Calculated properties

Calculations on tetragonal Na4S4Ti (#137) (non-spin-polarized) with r²SCAN+rVV10 yield a heat of formation of -1.45 eV/atom.
With r²SCAN, we obtain for Mn3OsN (Pm-3m) a ρ_calc of 10.27 g/cc, a cohesive energy (E_coh) of 4.75 eV/atom and a D(EF) of 0.66 per eV per atom.
With HSE, we obtain for Ba2Ca2P2Te (R-3m) a computed direct gap Eg^dir of 2.29 eV.
With r²SCAN, we obtain for monoclinic Cl4CoK (#15) a computed energy band gap of 1.77 eV.
With GGA-PBE, we obtain for post-perovskite calcium iridate a ρ_calc of 8.03 g/cc, an energy relative to the most stable decomposition products of -23 meV/atom, a cohesive energy (E_coh) of 5.40 eV/atom and a D(EF) of 0.47 per eV per atom.
Calculations on rhombohedral Fe4HfN5 (#160) with r²SCAN yield a net magnetic moment μ of 0.00 μB per atom.
With GGA-PBE, we obtain for hexagonal Ge3U5 (#193) a ρ_calc of 13.53 g/cc, an energy relative to the most stable decomposition products of 183 meV/atom, a cohesive energy (E_coh) of 5.36 eV/atom and a D(EF) of 2.49 per eV per atom.
With HSE, we obtain for orthorhombic FeLi2O3 (#70) a computed energy band gap of 2.49 eV.